DFT results

1. LaIrGeN (P4/nmm), (1 0 0)-oriented surface, 10.1 Å slab: HSE electronic density of states near the Fermi level (within about 0.2 eV) 0.257 states/eV per atom
2. Sn4Ge3Si5 (P3m1), substitutional As on the Si site (As_Si) (site 5 of 5), sublattice concentration 1/15: BEEF-vdW (remark: doubtful) total spin moment m_s of the cell 0.276 μB, maximum spin magnetic moment on a single atom 0.024 μB
3. Ca2AgO6I (R3), Pd substituting for Ag, 1 in 4: WC (remark: doubtful: it includes the strain energy of another functional's geometry) substitutional energy 1.1 eV
4. Li2TaNbO6 (P4mm), W substituting for Nb, 1 in 4: HSE theoretical width of the largest electronic gap close to E_F 3.119 eV, theoretical gap between the highest occupied and lowest unoccupied levels 0.000 eV
5. Pd2CuAs (Fm-3m), neutral antisite Pd on the As sublattice (Pd_As), simulation box of 32 atoms: vdW-DF3-opt2 electronic density of states near the Fermi level (within about 0.4 eV) 0.502 states/eV per atom
6. YGaAl2 (P4/mmm), substitutional Zn on the Al site (Zn_Al), sublattice concentration 1/16: r²SCAN substitutional energy 0.0 eV
7. MgNiP (P6_3/mmc), substitutional Te on the P site (Te_P), sublattice concentration 1/8: HSE electronic density of states near the Fermi level (within about 0.4 eV) 0.349 states/eV per atom
8. La3NOS2 (C2/m), (1 1 0)-oriented surface, 7.8 Å slab: HISS+SOC electron affinity χ 1.5 eV
9. NbRh (Pmma), (100) surface, 20.4 Å film: LDA electronic density of states near the Fermi level (within about 0.2 eV) 0.793 states/eV per atom
10. Sc2HfIr3 (P4/mmm): vdW-DF3-opt2 theoretical VBM–CBM gap 0.0 eV
11. Ga5NPAs3 (Cm), neutral vacancy on the Ga sublattice (V_Ga) (site 2 of 5), simulation box of 30 atoms: r²SCAN (remark: doubtful: the result may have an error that comes from the set-up or the analysis) mean radial shift ⟨Δr⟩ of the defect's first neighbours (negative if inward) 0.228 Å
12. 4H-SiC (P63mc), Be substituting for Si (site 1 of 2), 1 in 36: HSE (remark: doubtful: it includes the strain energy of another functional's geometry) substitutional energy 4.7 eV
13. Sc5Ga2N7 (C2/m), (0 0 1)-oriented surface, 13.7 Å slab: GGA-PBEsol ionization potential 3.7 eV
14. HfNb2B4 (Immm), substitutional C on the B site (C_B) (9-fold site), sublattice concentration 1/20: GGA-PBEsol substitutional energy 1.6 eV
15. TaW3 (P4/mmm), substitutional Sc on the Ta site (Sc_Ta), sublattice concentration 1/8: HSE substitutional energy 1.8 eV
16. beta-cristobalite SiO2 (I-42d), Na substituting for Si, 1 in 16: GGA-PBEsol theoretical width of the largest electronic gap close to E_F 4.987 eV, theoretical gap between the highest occupied and lowest unoccupied levels 0.000 eV; vs experiment: undoped SiO2 (amorphous): band gap = 8.8 eV (photoconductivity threshold taken as the gap)